Simulation summary

[MACE-MPA-0 (machine-learned potential)] Ta2AsP (Imm2), +1.5% uniaxial strain along [010]: lowest optical phonon at the zone centre (negative if imaginary) = 103.1 cm⁻¹
[PET-MAD-S 1.6 (machine-learned potential)] orthorhombic Al₄PAs₃ (Pmm2, orthorhombic): lowest optical phonon at the zone centre (negative if imaginary) = 89.51 cm⁻¹
[GGA-PBEsol] tetragonal InAlN₂ (I4̄2d, tetragonal): lowest optical phonon at the zone centre (negative if imaginary) = 146.0 cm⁻¹, mean electronic relative permittivity = 6.176, long-wavelength refractive index (mean over directions) = 2.485
[SevenNet-l3i5 (machine-learned potential)] trigonal BaSr₂O₃ (P3̄m1, trigonal), uniaxial strain ∥ [0001]: -3%: lowest optical phonon at the zone centre (negative if imaginary) = 69.58 cm⁻¹
[GGA-PBEsol] trigonal ZrMoCN (P3m1, trigonal): lowest optical phonon at the zone centre (negative if imaginary) = 143.3 cm⁻¹
[GGA-PBEsol] trigonal Al₆P₅N (P31m, trigonal): lowest optical phonon at the zone centre (negative if imaginary) = 108.9 cm⁻¹, mean electronic relative permittivity = 8.473, long-wavelength refractive index (mean over directions) = 2.911
[MACE-MPA-0 (machine-learned potential)] orthorhombic Ge₃N₂O₃ (Cmc2₁, orthorhombic): lowest optical phonon at the zone centre (negative if imaginary) = 74.26 cm⁻¹
[LDA] geikielite (magnesium metatitanate): lowest optical phonon at the zone centre (negative if imaginary) = 231.9 cm⁻¹, mean electronic relative permittivity = 4.764, long-wavelength refractive index (mean over directions) = 2.183, birefringence (extraordinary less ordinary index) = -0.302 [expt.: refractive index 2.19 (geikielite (hexagonal), mean index)]
[PET-OMAD-S (machine-learned potential)] trigonal Al₃AsSb₂ (P3m1, trigonal): lowest optical phonon at the zone centre (negative if imaginary) = 44.23 cm⁻¹
[GGA-PBEsol] LaCu2 (P6/mmm), at 1 GPa: lowest optical phonon at the zone centre (negative if imaginary) = 125.2 cm⁻¹
[SevenNet-0 (machine-learned potential)] tetragonal Sr₂TiBiO₆ (P4/mmm, tetragonal): lowest optical phonon at the zone centre (negative if imaginary) = -289.8 cm⁻¹
[r²SCAN] tetragonal RhPtAl₂ (P4/mmm, tetragonal): lowest optical phonon at the zone centre (negative if imaginary) = 105.6 cm⁻¹
[GGA-PBEsol] cubic LiZrPt₂ (Fm3̄m, cubic), at a pressure of 2 GPa: lowest optical phonon at the zone centre (negative if imaginary) = 97.91 cm⁻¹
[GGA-PBEsol] rock-salt zirconium mononitride (Fm3̄m, cubic), uniaxial strain ∥ [001]: +2.25%: lowest optical phonon at the zone centre (negative if imaginary) = 440.4 cm⁻¹
[r²SCAN] cubic MgCd (Fd3̄m, cubic), fixed LiCd cell: lowest optical phonon at the zone centre (negative if imaginary) = 126.8 cm⁻¹
[Stillinger-Weber (force field)] monoclinic Cd₂Hg₆S₇Se (Cm, monoclinic): lowest optical phonon at the zone centre (negative if imaginary) = 39.41 cm⁻¹